Calculations on an Al–In defect pair (AlSi–InSi) in Si-I (charge -1, spin 1/2, about C3v symmetry, nucleus: Si with 4 Si at 2.34 to 2.36 Å, 6.17 Å from the atom with the most spin, mean of 3 alike) with HSE06 hybrid DFT (remark: the isotropic part lacks core polarization) yield a smallest-magnitude principal value of the ²⁹Si hyperfine tensor of -12.4 MHz, an intermediate-magnitude principal value of the ²⁹Si hyperfine tensor of -13.1 MHz and a silicon-29 hyperfine interaction along the principal axis of strongest coupling of -22.0 MHz.